Computed values

- scandium silicide (Sc₅Si₆) (Cmmm): r2SCAN absorption cross section per particle volume (C_abs/V) for a small sphere immersed in water, 400 to 700 nm 15 μm²/μm³, absorption cross section per particle volume (C_abs/V) for a small sphere immersed in water, 700 to 1350 nm 5.5 μm²/μm³
- Sr2In (Pnma): r2SCAN absorption cross section per particle volume (C_abs/V) for a small sphere immersed in water, 400 to 700 nm 32 μm²/μm³, absorption cross section per particle volume (C_abs/V) for a small sphere immersed in water, 700 to 1350 nm 6.9 μm²/μm³
- Ca2N (Fd-3m): r2SCAN absorption cross section per particle volume (C_abs/V) for a small sphere immersed in water, 400 to 700 nm 12 μm²/μm³, absorption cross section per particle volume (C_abs/V) for a small sphere immersed in water, 700 to 1350 nm 18 μm²/μm³
- LaScSn intermetallic (I4/mmm): r2SCAN absorption cross section per particle volume (C_abs/V) for a small sphere immersed in water, 400 to 700 nm 18 μm²/μm³, absorption cross section per particle volume (C_abs/V) for a small sphere immersed in water, 700 to 1350 nm 4.5 μm²/μm³